DFT results

HSE run on CaZnGa3 (space group I-4m2), neutral Ga vacancy (5-fold site), 25-atom cell finished: density of states within about 0.4 eV of the Fermi level = 0.266 states/eV per atom
GGA-PBEsol run on Cu2ScCaGe2 (space group No. 164), neutral scandium-site vacancy (V_Sc), 24-site supercell finished: density of states within about 0.4 eV of the Fermi level = 0.357 states/eV per atom